Relaxed structures from a DFT study of a Si vacancy near the interface of Al2O3 on Si(001)

They can include metastable forms and reference structures, such as a clean host or a free molecule. Learned potentials proposed many of the starting structures, and made any amorphous part.

A periodic cell (Al54H4O93Si103, charge -1, net moment 1 μB), relaxed in r2SCAN:
254
Lattice="10.8885 0 0 0 10.8885 0 0.0498 0.3116 31.9149" pbc="T T T"
O 1.448 4.241 0.032
O 4.042 7.098 0.103
Si 0.239 5.299 0.53
Si 5.112 5.926 0.538
Si 6.005 10.433 0.499
Si 8.374 2.587 0.555
Si 7.735 8.767 0.646
Si 10.7 0.448 0.689
Si 2.564 3.193 0.704
Si 3.049 8.257 0.718
Si 6.872 1.341 1.844
Si 1.387 6.967 1.808
Si 9.564 4.176 1.884
Si 6.805 6.979 1.853
Si 9.494 9.708 1.884
Si 1.437 1.553 1.97
Si 4.111 4.347 1.985
Si 4.312 9.683 2.009
Si 5.523 2.845 3.156
Si 8.205 5.599 3.183
Si 0.038 8.327 3.168
Si 2.848 0.159 3.254
Si 0.008 2.862 3.33
Si 2.714 5.668 3.315
Si 8.207 0.142 3.357
Si 5.543 8.276 3.389
Si 4.167 1.547 4.613
Si 6.86 4.218 4.566
Si 1.389 4.259 4.646
Si 9.561 6.983 4.566
Si 1.418 9.674 4.565
Si 9.567 1.504 4.692
Si 4.109 6.964 4.69
Si 6.882 9.65 4.725
Si 0.075 0.136 5.98
Si 5.504 0.175 6.019
Si 2.765 2.88 5.978
Si 8.216 2.9 6.007
Si 0.027 5.634 5.968
Si 5.484 5.557 5.976
Si 2.745 8.335 6.005
Si 8.254 8.3 6.039
Si 1.39 1.532 7.326
Si 9.607 4.26 7.324
Si 6.858 6.916 7.347
Si 6.883 1.526 7.389
Si 4.108 4.231 7.353
Si 1.401 6.952 7.366
Si 4.106 9.7 7.356
Si 9.607 9.698 7.372
Si 2.72 0.171 8.725
Si 5.475 2.883 8.705
Si 2.671 5.492 8.736
Si 8.239 5.562 8.731
Si 0.053 8.326 8.719
Si 5.481 8.305 8.712
Si 8.336 0.244 8.759
Si 1.164 4.017 9.926
Si 4.109 1.517 10.049
Si 9.785 1.693 10.037
Si 4.094 6.897 10.045
Si 6.9 9.704 10.021
Si 6.86 4.21 10.08
Si 9.57 6.977 10.067
Si 1.382 9.681 10.11
Si 2.672 2.848 11.344
Si 0.041 5.555 11.34
Si 5.525 0.174 11.361
Si 8.221 2.829 11.419
Si 5.519 5.597 11.429
Si 2.755 8.275 11.413
Si 8.204 8.327 11.436
Si 10.894 0.162 11.469
Si 4.124 4.157 12.659
Si 9.52 4.292 12.715
Si 4.179 9.675 12.662
Si 1.403 1.501 12.813
Si 6.843 1.484 12.823
Si 1.365 6.902 12.758
Si 6.889 6.959 12.842
Si 9.52 9.681 12.849
Si 2.814 5.508 13.995
Si 5.434 2.852 14.139
Si 10.835 2.936 14.052
Si 5.518 8.412 14.098
Si 2.853 10.975 14.061
Si 8.256 5.568 14.232
Si 10.868 8.255 14.155
Si 8.146 0.142 14.277
Si 4.137 6.962 15.255
Si 1.436 4.186 15.361
Si 1.427 9.655 15.363
Si 9.495 1.653 15.526
Si 6.802 4.186 15.528
Si 4.1 1.462 15.55
Si 9.587 6.933 15.69
Si 6.759 9.67 15.716
Si 0.463 0.598 16.408
Si 2.16 2.278 16.56
Si 5.671 5.896 16.645
Si 2.66 8.124 16.616
Si 0.51 5.795 16.757
Si 7.942 2.726 17.035
Si 7.959 8.087 17.034
Si 5.585 0.42 17.087
O 1.567 7.003 17.19
O 6.835 6.89 17.313
O 6.958 1.375 17.516
H 0.169 0.32 17.846
H 4.868 5.366 17.764
O 3.585 8.714 17.794
O 2.195 2.351 18.231
O 0.423 5.026 18.21
O 8.496 8.742 18.412
O 8.263 3.347 18.473
O 5.189 0.367 18.737
Al 1.078 3.62 19.235
Al 1.611 0.848 19.268
O 1.511 10.021 19.291
Al 7.016 0.888 19.399
Al 3.728 8.275 19.452
O 8.779 0.61 19.603
O 2.521 4.671 19.573
O 5.431 7.626 19.598
O 0.346 2.052 19.684
Al 1.171 6.046 19.73
O 5.448 4.691 19.829
O 7.929 5.621 19.856
Al 8.644 9.639 19.934
Al 6.268 6.168 20.008
O 2.254 7.47 20.012
Al 7.612 3.783 20.134
O 10.697 7.203 20.088
O 6.577 2.288 20.323
O 6.905 10.173 20.336
Al 4.437 0.205 20.415
Al 0.862 8.775 20.355
O 2.891 1.049 20.502
Al 9.829 1.608 20.622
Al 3.92 4.425 20.559
O 0.311 4.673 20.583
Al 9.124 6.641 20.695
O 4.281 9.399 20.711
O 10.173 9.626 20.805
Al 6.023 8.711 20.976
O 8.083 8.112 21.092
O 9.067 3.141 21.154
O 4.14 3.037 21.624
O 6.113 6.621 21.773
O 5.217 0.732 21.934
O 10.609 0.934 22.043
O 3.416 5.494 21.991
Al 2.827 1.897 22.056
Al 5.853 2.498 22.065
O 6.93 4.057 22.056
Al 10.437 4.444 22.135
O 1.382 9.209 22.113
O 9.09 5.699 22.227
O 1.537 3.102 22.384
Al 10.649 10.037 22.514
Al 4.659 6.466 22.74
O 6.22 9.135 22.746
O 7.37 1.668 22.908
Al 8.214 8.446 22.891
Al 6.67 10.93 22.906
Al 8.33 3.12 22.963
Al 2.181 4.641 22.963
O 0.727 5.602 23.057
Al 7.228 5.578 23.091
O 10.002 8.303 23.181
O 2.187 0.881 23.331
O 3.987 7.961 23.263
O 8.356 10.218 23.255
O 10.075 3.177 23.436
Al 2.433 8.768 23.409
Al 0.439 1.82 23.497
Al 10.912 6.989 23.946
O 5.297 2.731 23.969
O 5.493 5.573 23.979
O 7.661 7.148 23.958
O 10.762 10.815 24.244
O 7.959 4.35 24.305
Al 4.988 9.175 24.279
O 3.001 4.131 24.419
O 5.738 10.828 24.504
O 1.472 7.839 24.574
Al 4.759 4.208 24.704
O 3.206 9.751 24.733
Al 9.145 10.487 24.838
Al 2.146 0.447 25.087
Al 5.08 1.424 25.093
O 1.047 2.066 25.285
O 10.256 6.16 25.357
Al 8.877 5.061 25.591
Al 7.407 7.679 25.647
O 5.718 8.288 25.648
O 3.45 1.577 25.702
O 8.559 9.05 25.702
Al 2.321 3.169 25.849
O 8.565 0.617 26.183
Al 2.014 8.447 26.193
O 7.726 6.096 26.444
O 1.44 10.228 26.439
O 4.499 4.347 26.483
O 1.856 4.923 26.534
O 5.882 2.021 26.565
O 9.88 4.222 26.809
O 3.479 7.44 26.76
Al 0.291 5.749 26.911
Al 3.395 5.705 27.062
Al 7.364 1.377 27.179
O 0.81 7.527 27.177
Al 5.192 8.112 27.419
Al 8.234 9.756 27.365
O 2.736 2.902 27.736
Al 4.732 2.87 27.68
O 7.259 8.289 27.68
Al 0.417 10.862 27.752
Al 9.683 2.98 27.997
O 9.942 9.725 27.957
O 7.97 2.655 28.178
Al 7.623 6.589 28.172
O 7.059 10.892 28.215
O 10.622 1.52 28.338
O 5.662 6.545 28.264
O 4.691 9.433 28.373
O 9.449 6.886 28.522
Al 10.652 8.135 28.479
O 0.528 5.231 28.676
O 4.436 1.359 28.773
O 3.324 5.283 28.846
Al 1.914 4.197 28.892
O 1.808 10.943 28.935
Al 2.706 1.547 28.951
O 5.609 3.783 28.955
Al 5.459 10.758 29.125
O 7.969 5.228 29.294
Al 5.009 5.406 29.423
Al 7.291 3.642 29.535
Al 9.824 5.413 29.62
O 9.917 3.522 29.68
O 1.65 2.693 29.897
O 0.576 8.59 29.878
Al 10.852 2.081 30.196
Al 1.411 9.947 30.384
O 5.708 10.921 30.84
O 0.401 0.432 31.035
O 5.538 5.562 31.036
O 7.548 3.162 31.153
O 10.305 6.021 31.163
H 8.198 8.699 31.173
H 3.427 2.882 31.534
O 2.64 9.617 31.494
O 9.801 2.001 31.879

A periodic cell (Al54H4O93Si103), relaxed in r2SCAN:
254
Lattice="10.8885 0 0 0 10.8885 0 0.0498 0.3116 31.9149" pbc="T T T"
O 1.44 4.237 0.05
O 4.033 7.096 0.098
Si 8.376 2.59 0.546
Si 0.233 5.301 0.528
Si 5.109 5.928 0.524
Si 6.007 10.433 0.488
Si 7.736 8.765 0.634
Si 10.702 0.451 0.677
Si 2.562 3.189 0.7
Si 3.046 8.262 0.706
Si 6.872 1.341 1.829
Si 1.385 6.974 1.797
Si 6.798 6.985 1.844
Si 9.557 4.18 1.882
Si 9.494 9.706 1.869
Si 1.438 1.548 1.967
Si 4.114 4.348 1.972
Si 4.317 9.679 2
Si 5.528 2.846 3.14
Si 2.854 0.152 3.245
Si 8.195 5.608 3.175
Si 0.037 8.331 3.162
Si 8.2 0.134 3.337
Si 0.007 2.863 3.318
Si 2.72 5.678 3.293
Si 5.543 8.277 3.386
Si 4.183 1.539 4.594
Si 6.849 4.228 4.556
Si 1.396 4.269 4.612
Si 9.551 6.992 4.557
Si 1.425 9.67 4.56
Si 9.557 1.498 4.663
Si 4.106 6.965 4.683
Si 6.883 9.65 4.719
Si 2.78 2.887 5.933
Si 0.024 5.629 5.941
Si 0.074 0.146 5.958
Si 5.513 0.175 6.019
Si 8.212 2.898 5.978
Si 5.474 5.56 5.978
Si 2.742 8.325 6.01
Si 8.257 8.313 6.042
Si 1.352 1.609 7.273
Si 4.095 4.217 7.348
Si 9.672 4.187 7.289
Si 6.872 6.905 7.336
Si 4.092 9.712 7.345
Si 6.892 1.543 7.384
Si 1.381 6.934 7.362
Si 9.625 9.716 7.371
Si 2.68 0.215 8.705
Si 8.399 0.315 8.748
Si 5.472 2.884 8.706
Si 2.592 5.414 8.725
Si 8.279 5.518 8.711
Si 0.051 8.324 8.72
Si 5.479 8.304 8.71
Si 4.104 1.509 10.042
Si 1.055 3.894 10.042
Si 4.055 6.863 10.04
Si 6.928 9.732 10.023
Si 6.86 4.217 10.071
Si 9.562 6.968 10.056
Si 1.383 9.689 10.098
Si 9.845 1.782 10.171
Si 5.521 0.17 11.359
Si 2.675 2.798 11.39
Si 10.878 5.548 11.374
Si 5.511 5.597 11.423
Si 2.748 8.272 11.405
Si 8.201 8.323 11.433
Si 0.043 0.155 11.512
Si 8.193 2.871 11.473
Si 4.118 4.163 12.662
Si 4.178 9.663 12.658
Si 6.826 1.472 12.836
Si 9.494 4.307 12.776
Si 1.366 6.895 12.756
Si 6.878 6.961 12.843
Si 1.417 1.48 12.875
Si 9.507 9.68 12.852
Si 2.806 5.503 14.004
Si 5.419 2.848 14.147
Si 10.828 2.93 14.078
Si 5.512 8.409 14.102
Si 2.869 10.947 14.09
Si 10.862 8.249 14.152
Si 8.227 5.582 14.268
Si 8.137 11.025 14.287
Si 4.128 6.96 15.257
Si 1.434 4.178 15.374
Si 1.421 9.64 15.371
Si 9.484 1.646 15.537
Si 6.778 4.181 15.544
Si 4.1 1.451 15.564
Si 9.582 6.939 15.7
Si 6.75 9.666 15.723
Si 0.449 0.581 16.416
Si 2.154 2.262 16.571
Si 2.654 8.116 16.627
Si 5.654 5.897 16.659
Si 0.505 5.787 16.768
Si 7.931 2.719 17.046
Si 7.954 8.088 17.041
Si 5.583 0.416 17.105
O 1.563 6.992 17.189
O 6.832 6.887 17.297
O 6.956 1.367 17.521
H 0.147 0.289 17.846
H 4.844 5.385 17.78
O 3.589 8.706 17.793
O 2.199 2.336 18.234
O 0.412 5.015 18.212
O 8.493 8.746 18.41
O 8.262 3.354 18.47
O 5.182 0.36 18.742
Al 1.072 3.616 19.247
Al 1.615 0.842 19.289
O 1.513 10.017 19.279
Al 7.017 0.881 19.418
Al 3.738 8.266 19.455
O 8.779 0.608 19.605
O 2.518 4.666 19.569
O 5.443 7.626 19.584
O 0.343 2.045 19.677
Al 1.173 6.042 19.744
O 5.44 4.694 19.825
O 7.929 5.622 19.856
Al 8.645 9.636 19.942
Al 6.266 6.165 20.015
O 2.259 7.466 20.006
Al 7.617 3.783 20.144
O 10.699 7.199 20.087
O 6.577 2.291 20.321
O 6.904 10.166 20.337
Al 0.866 8.774 20.355
Al 4.436 11.082 20.43
O 2.893 1.041 20.514
Al 9.83 1.604 20.626
Al 3.916 4.423 20.562
O 0.311 4.67 20.586
Al 9.126 6.639 20.7
O 4.285 9.386 20.716
O 10.179 9.626 20.801
Al 6.031 8.697 20.985
O 8.088 8.112 21.092
O 9.069 3.138 21.153
O 4.142 3.034 21.622
O 6.107 6.635 21.77
O 5.222 0.729 21.936
O 10.62 0.932 22.039
O 3.415 5.494 21.99
Al 2.83 1.899 22.065
Al 5.854 2.499 22.068
O 6.933 4.061 22.052
Al 10.442 4.442 22.144
O 1.388 9.209 22.109
O 9.091 5.695 22.228
O 1.541 3.104 22.385
Al 10.653 10.036 22.514
Al 4.656 6.467 22.742
O 6.228 9.136 22.75
O 7.372 1.67 22.905
Al 8.218 8.448 22.895
Al 6.676 10.929 22.911
Al 8.332 3.119 22.967
Al 2.183 4.642 22.969
O 0.729 5.604 23.058
Al 7.231 5.578 23.096
O 10.007 8.304 23.177
O 2.189 0.88 23.333
O 3.991 7.963 23.263
O 8.364 10.221 23.251
O 10.078 3.171 23.437
Al 2.438 8.772 23.408
Al 0.44 1.812 23.503
Al 10.916 6.993 23.947
O 5.299 2.732 23.965
O 5.497 5.572 23.974
O 7.666 7.148 23.958
O 10.764 10.819 24.241
O 7.962 4.35 24.306
Al 4.993 9.176 24.28
O 3.004 4.137 24.425
O 5.746 10.828 24.506
O 1.476 7.843 24.573
Al 4.765 4.21 24.705
O 3.214 9.752 24.732
Al 9.149 10.489 24.837
Al 2.158 0.446 25.089
Al 5.088 1.425 25.091
O 1.052 2.063 25.289
O 10.261 6.163 25.357
Al 8.881 5.064 25.591
Al 7.413 7.681 25.648
O 5.724 8.287 25.646
O 3.458 1.578 25.698
O 8.566 9.05 25.699
Al 2.327 3.165 25.848
O 8.572 0.616 26.185
Al 2.019 8.449 26.192
O 7.731 6.098 26.444
O 1.446 10.23 26.435
O 4.509 4.351 26.482
O 5.889 2.024 26.562
O 1.86 4.917 26.553
O 9.885 4.227 26.808
O 3.484 7.442 26.755
Al 0.293 5.755 26.912
Al 3.405 5.709 27.058
Al 7.369 1.378 27.176
O 0.815 7.53 27.178
Al 5.197 8.115 27.415
Al 8.241 9.758 27.363
O 2.748 2.898 27.728
Al 4.74 2.872 27.676
O 7.263 8.294 27.678
Al 0.42 10.869 27.742
Al 9.685 2.985 27.992
O 9.95 9.73 27.959
O 7.974 2.656 28.175
Al 7.627 6.595 28.17
O 7.064 10.894 28.214
O 10.629 1.528 28.333
O 5.667 6.549 28.261
O 4.691 9.434 28.371
O 9.451 6.894 28.525
Al 10.658 8.139 28.481
O 0.527 5.238 28.679
O 4.443 1.361 28.771
O 3.33 5.285 28.841
Al 2.714 1.55 28.946
Al 1.918 4.203 28.858
O 1.81 10.949 28.93
O 5.614 3.784 28.954
Al 5.463 10.759 29.115
O 7.972 5.232 29.293
Al 5.014 5.407 29.414
Al 7.296 3.644 29.528
Al 9.825 5.417 29.616
O 9.916 3.524 29.68
O 1.658 2.705 29.887
O 0.58 8.588 29.886
Al 10.864 2.088 30.179
Al 1.414 9.951 30.373
O 5.707 10.918 30.835
O 0.404 0.44 31.028
O 5.542 5.567 31.029
O 7.545 3.166 31.151
O 10.298 6.022 31.167
H 8.196 8.686 31.165
H 3.424 2.876 31.533
O 2.639 9.633 31.496
O 9.806 2.008 31.883

A periodic cell (Al54H4O93Si103), relaxed in r2SCAN:
254
Lattice="10.8885 0 0 0 10.8885 0 0.0498 0.3116 31.9149" pbc="T T T"
O 1.462 4.289 0.076
O 4.024 7.109 0.154
Si 6.01 10.447 0.519
Si 8.37 2.593 0.568
Si 0.234 5.328 0.555
Si 5.097 5.932 0.558
Si 10.699 0.447 0.705
Si 2.561 3.217 0.724
Si 7.746 8.78 0.679
Si 3.034 8.276 0.755
Si 6.874 1.356 1.875
Si 9.573 4.179 1.894
Si 1.372 7.006 1.87
Si 6.808 6.983 1.863
Si 9.503 9.702 1.937
Si 1.426 1.572 1.979
Si 4.102 4.358 2.022
Si 4.309 9.706 2.028
Si 5.517 2.856 3.186
Si 8.225 5.606 3.187
Si 2.831 0.183 3.264
Si 2.698 5.681 3.348
Si 0.041 8.352 3.287
Si 8.225 0.16 3.388
Si 0.01 2.875 3.354
Si 5.545 8.287 3.388
Si 4.148 1.552 4.627
Si 6.873 4.243 4.561
Si 9.57 6.923 4.648
Si 9.581 1.528 4.736
Si 1.384 4.259 4.688
Si 4.1 6.994 4.689
Si 6.891 9.65 4.722
Si 1.408 9.785 4.67
Si 5.529 5.609 5.941
Si 5.471 0.151 5.992
Si 2.802 2.923 6.011
Si 8.173 2.881 6.019
Si 8.28 8.318 6.041
Si 2.725 8.353 6.009
Si 10.891 5.51 6.106
Si 0.113 0.324 6.16
Si 4.197 4.274 7.31
Si 6.867 6.952 7.335
Si 6.82 1.498 7.356
Si 1.398 6.949 7.362
Si 4.089 9.705 7.352
Si 9.632 9.72 7.369
Si 9.511 4.095 7.506
Si 1.459 1.821 7.612
Si 2.758 0.192 8.749
Si 8.212 0.15 8.698
Si 5.481 2.886 8.699
Si 2.81 5.578 8.667
Si 8.186 5.574 8.748
Si 0.059 8.328 8.712
Si 5.472 8.312 8.701
Si 1.453 3.959 9.694
Si 9.518 1.661 9.9
Si 9.597 6.941 10.037
Si 6.885 9.636 10.037
Si 4.182 1.481 10.066
Si 6.81 4.24 10.093
Si 4.123 6.947 10.063
Si 1.379 9.705 10.084
Si 0.085 5.417 11.17
Si 10.875 0.246 11.35
Si 2.754 2.828 11.327
Si 5.557 0.131 11.378
Si 8.15 2.836 11.412
Si 2.736 8.29 11.402
Si 8.24 8.291 11.425
Si 5.509 5.626 11.45
Si 9.554 4.256 12.641
Si 4.142 4.168 12.67
Si 1.363 6.827 12.661
Si 4.177 9.659 12.661
Si 1.395 1.519 12.752
Si 6.829 1.461 12.835
Si 6.911 6.96 12.843
Si 9.529 9.72 12.78
Si 10.836 2.921 14.026
Si 2.802 5.498 13.985
Si 2.845 10.984 14.02
Si 5.438 2.846 14.143
Si 10.881 8.24 14.06
Si 5.526 8.403 14.098
Si 8.299 5.554 14.179
Si 8.157 11.019 14.261
Si 4.149 6.939 15.242
Si 1.424 4.167 15.346
Si 1.44 9.63 15.301
Si 4.088 1.457 15.537
Si 9.505 1.635 15.507
Si 6.849 4.175 15.491
Si 9.605 6.943 15.634
Si 6.764 9.672 15.706
Si 0.461 0.556 16.379
Si 2.145 2.256 16.55
Si 5.708 5.875 16.614
Si 2.674 8.117 16.589
Si 0.514 5.793 16.736
Si 7.955 2.712 17.026
Si 7.978 8.089 17.007
Si 5.582 0.419 17.08
O 1.573 7 17.14
O 6.859 6.889 17.261
O 6.955 1.374 17.497
H 4.936 5.308 17.737
H 0.154 0.259 17.808
O 3.582 8.716 17.773
O 2.177 2.34 18.214
O 0.419 5.035 18.19
O 8.521 8.732 18.384
O 8.277 3.341 18.457
O 5.179 0.37 18.72
Al 1.052 3.617 19.23
Al 1.608 0.844 19.275
O 1.501 10.02 19.276
Al 7.014 0.88 19.396
Al 3.731 8.262 19.432
O 8.776 0.603 19.592
O 2.496 4.657 19.577
O 5.435 7.614 19.572
O 0.334 2.041 19.669
Al 1.159 6.04 19.737
O 5.412 4.692 19.819
O 7.916 5.61 19.849
Al 8.644 9.627 19.919
Al 6.252 6.152 20.016
O 2.249 7.465 19.984
Al 7.629 3.771 20.131
O 10.69 7.199 20.087
O 6.577 2.289 20.307
Al 0.858 8.773 20.348
O 6.9 10.153 20.297
Al 4.432 11.085 20.41
O 2.889 1.046 20.501
Al 9.825 1.592 20.621
Al 3.898 4.419 20.566
O 0.277 4.668 20.564
Al 9.117 6.629 20.693
O 4.28 9.387 20.691
O 10.169 9.624 20.797
Al 6.024 8.698 20.964
O 8.079 8.105 21.08
O 9.065 3.127 21.151
O 4.134 3.031 21.626
O 6.099 6.626 21.768
O 5.225 0.724 21.917
O 10.613 0.926 22.039
O 6.927 4.054 22.05
O 3.402 5.492 21.994
Al 2.817 1.897 22.057
Al 5.849 2.495 22.058
Al 10.433 4.434 22.134
O 1.38 9.202 22.106
O 9.08 5.687 22.223
O 1.528 3.106 22.377
Al 10.645 10.029 22.511
Al 4.649 6.464 22.741
O 6.22 9.134 22.734
O 7.364 1.665 22.902
Al 8.205 8.444 22.885
Al 6.665 10.927 22.912
Al 8.323 3.115 22.967
Al 2.173 4.639 22.973
O 0.717 5.599 23.049
Al 7.223 5.573 23.094
O 9.996 8.298 23.174
O 2.182 0.881 23.332
O 3.983 7.961 23.262
O 8.351 10.215 23.259
O 10.069 3.167 23.435
Al 2.426 8.764 23.409
Al 0.431 1.809 23.502
Al 10.904 6.986 23.945
O 5.294 2.727 23.971
O 5.487 5.567 23.975
O 7.654 7.147 23.956
O 10.758 10.812 24.243
O 7.953 4.347 24.308
Al 4.982 9.171 24.281
O 2.994 4.132 24.428
O 5.729 10.824 24.501
O 1.465 7.835 24.574
Al 4.756 4.205 24.707
O 3.198 9.746 24.736
Al 9.143 10.479 24.842
Al 2.144 0.443 25.09
Al 5.079 1.422 25.098
O 1.043 2.06 25.29
O 10.255 6.152 25.357
Al 8.873 5.058 25.595
Al 7.406 7.677 25.647
O 3.447 1.573 25.704
O 5.716 8.289 25.652
O 8.565 9.041 25.708
Al 2.32 3.159 25.855
O 8.558 0.605 26.192
Al 2.01 8.445 26.194
O 1.438 10.228 26.447
O 4.501 4.345 26.488
O 7.726 6.097 26.451
O 5.88 2.015 26.574
O 1.854 4.911 26.559
O 9.874 4.223 26.819
O 3.478 7.441 26.764
Al 0.286 5.747 26.916
Al 3.398 5.706 27.065
Al 7.363 1.374 27.19
O 0.805 7.523 27.181
Al 5.196 8.116 27.428
Al 8.235 9.755 27.37
O 2.74 2.892 27.741
Al 4.736 2.87 27.69
O 7.254 8.292 27.686
Al 0.416 10.866 27.758
Al 9.679 2.987 28.012
O 9.943 9.728 27.968
O 7.968 2.653 28.191
Al 7.622 6.592 28.179
O 7.062 10.892 28.231
O 10.622 1.527 28.35
O 5.662 6.546 28.276
O 4.694 9.43 28.397
O 9.443 6.894 28.542
Al 10.653 8.136 28.485
O 0.517 5.23 28.687
O 4.44 1.36 28.793
O 3.323 5.282 28.848
Al 1.911 4.199 28.871
Al 2.709 1.549 28.964
O 5.609 3.784 28.97
O 1.803 10.949 28.951
Al 5.465 10.759 29.139
O 7.967 5.232 29.31
Al 5.004 5.408 29.431
Al 7.291 3.643 29.547
Al 9.822 5.421 29.636
O 9.909 3.521 29.703
O 1.651 2.705 29.908
O 0.582 8.585 29.886
Al 10.856 2.08 30.197
Al 1.407 9.947 30.393
O 5.72 10.926 30.862
O 0.395 0.434 31.052
O 5.507 5.571 31.056
O 7.538 3.171 31.174
O 10.303 6.033 31.185
H 8.227 8.721 31.21
O 2.617 9.628 31.532
H 3.424 2.911 31.554
O 9.782 1.987 31.906
